Calculated properties

At the r2SCAN+rVV10 level, polar orthorhombic (Pca21) Hf0.5Zr0.5O2 with Gd on 6.25% of the cation sites and compensating vacancies on 1.56% of the O sites ((111) film at -3% biaxial strain, one quasi-random Hf15Zr15Gd2O63 cell) (remark: not checked against measurements) shows a mean static permittivity (at fixed strain) of 22.9, a static permittivity normal to the film (at fixed strain) of 23.8, a mean optical permittivity of 4.85, a static permittivity along the long axis a (at fixed strain) of 19.2, a static permittivity along b (at fixed strain) of 22.9 and a static permittivity along the polar axis c (at fixed strain) of 26.6.

According to DFT (PBEsol), Pca2₁ Hf0.5Zr0.5O2 with 12.5% Ga on cation sites, compensated by vacancies on 3.12% of O sites ((111) growth plane, +2% biaxial strain, disorder represented by a single quasi-random Hf14Zr14Ga4O62 supercell) (remark: not checked against measurements; the polar phase is strongly distorted) has a mean static permittivity (at fixed strain) of 31.0, a static permittivity normal to the film (at fixed strain) of 30.8, a mean optical permittivity of 5.13, a static permittivity along the long axis a (at fixed strain) of 21.7, a static permittivity along b (at fixed strain) of 31.6 and a static permittivity along the polar axis c (at fixed strain) of 39.7.

According to DFT (r2SCAN), monoclinic Hf0.5Zr0.5O2 (P21/c) alloyed with Ti at 6.25% of the metal sites (film constrained in plane to the (111) net of the polar phase, biaxially strained by -1%, own lowest-energy orientation, alloy modeled by one Hf15Zr15Ti2O64 SQS) (remark: not checked against measurements; the monoclinic phase is strongly distorted) has a mean static permittivity (at fixed strain) of 24.0, a static permittivity normal to the film (at fixed strain, with its long axis at about 55° to the film's normal, its twofold axis at about 55° to the film's normal and the normal within its acute angle) of 21.6, a mean optical permittivity of 4.78, a lowest principal static permittivity (at fixed strain) of 16.6, a middle principal static permittivity (at fixed strain) of 23.8 and a highest principal static permittivity (at fixed strain) of 31.5.

At the DFT (PBEsol) level, Pca2₁ ZrO2 with 12.5% Sc on cation sites, compensated by vacancies on 3.12% of O sites (fully relaxed Zr28Sc4O62 supercell, one special quasi-random structure) shows a mean static permittivity (at fixed strain) of 33.2, a static permittivity along the long axis a (at fixed strain) of 22.7, a static permittivity along b (at fixed strain) of 29.0 and a static permittivity along the polar axis c (at fixed strain) of 47.8.

At the DFT-LDA level, tetragonal (P42/nmc) HfO2 with Er on 18.8% of the cation sites and compensating vacancies on 4.69% of the O sites (stress-free, one quasi-random Hf26Er6O61 cell) (remark: the same calculation in r2SCAN+rVV10 missed its lab check; the tetragonal cell is distorted, and is tetragonal only on average; the cell is held, and may deform if free; nearer to cubic than to tetragonal) shows a mean static permittivity (at fixed strain) of 29.3, a lowest principal static permittivity (at fixed strain) of 24.6, a middle principal static permittivity (at fixed strain) of 29.4 and a highest principal static permittivity (at fixed strain) of 33.9.

At the DFT (PBEsol) level, the 4-formula-unit SrTiO3 perovskite supercell with 1 La substituted for Sr and 1 Al for Ti (lowest arrangement found, (001) film clamped to the lattice of LaNiO3, space group P2, pseudocubic axes a ≤ b, single domain at 0 K and fixed strain) (remark: the same calculation in r2SCAN+rVV10 missed its lab check; for one orientation of the dopants; omits the quantum motion that keeps real SrTiO3 non-polar) shows a mean static permittivity of 90.6, a static permittivity normal to the film of 84.9, a static permittivity along a of 66.8, a static permittivity along b of 120 and a static permittivity along c of 84.9.

According to r2SCAN+rVV10 with PBEsol's Born charges and ε∞, Ca-substituted perovskite SrTiO3 (4 Ca on Sr sites per 8 formula units) (one quasi-random cell, (111) film at 0% biaxial strain, space group P1, pseudocubic axes a ≤ b ≤ c, single domain at 0 K and fixed strain) (remark: this method missed its lab check; the perovskite cell's tilts and polarity may come from its cation order; a very soft mode makes the permittivity uncertain normal to the film; the cell is polar, so this may be a frozen ferroelectric's response; omits the quantum motion that keeps real SrTiO3 non-polar) has a mean static permittivity of 239, a static permittivity normal to the film of 215, a static permittivity along a of 163, a static permittivity along b of 510 and a static permittivity along c of 43.0.

According to DFT-LDA, polar orthorhombic (Pca21) HfO2 with Sc on 6.25% of the cation sites and Nb on 6.25% of the cation sites (fully relaxed Hf28Sc2Nb2O64 supercell, one special quasi-random structure) has a mean static permittivity (at fixed strain) of 22.0, a static permittivity along the long axis a (at fixed strain) of 19.8, a static permittivity along b (at fixed strain) of 24.4 and a static permittivity along the polar axis c (at fixed strain) of 21.8.